Simulation summary

formula & case & theory & shortest bond from adsorbate Ru to surface Si [Å] & shortest bond from adsorbate Ru to surface Ru [Å] & shortest bond from adsorbate C to surface Ru [Å] & longest C-C bond length within the adsorbate [Å] & longest Ru-O bond length within the adsorbate [Å] & longest C-O bond length within the adsorbate [Å] \\
\hline
Ru(acac)2 adsorbed on Ru/Si-terminated CsCl-type RuSi(110) & acac: acetylacetonate & rev-vdW-DF2 & 2.51 & 3.06 & 2.43 & 1.50 & 2.08 & 1.28 \\